Calculated properties

BLYP run on CdSrBa₂Ge₄Si (Cm, #8) (remark: doubtful: it includes the strain energy of another functional's geometry) finished: formation energy = -0.34 eV per atom
rSCAN run on MoW2GeSi5 (Cm) (remark: doubtful: it includes the strain energy of another functional's geometry) finished: formation energy = -0.28 eV per atom
r²SCAN run on Pb₇S₆Se (R3̄m, #166) finished: formation energy = -0.68 eV per atom
PBEsol run on Mg₂GeSiN₄ (P2₁, #4) finished: formation energy = -0.97 eV per atom
WC run on Ga2Al3B3N8 (Pm) (remark: doubtful: it includes the strain energy of another functional's geometry) finished: formation energy = -0.99 eV per atom
PW91 run on Tl4BrCl3 (Pm-3m) finished: formation energy = -1.23 eV per atom
PBEsol run on Ga₂InAlSb₃As (Pm, #6) finished: formation energy = -0.10 eV per atom
PBEsol run on VAlC₂ (P6₃mc, #186) finished: formation energy = 0.16 eV per atom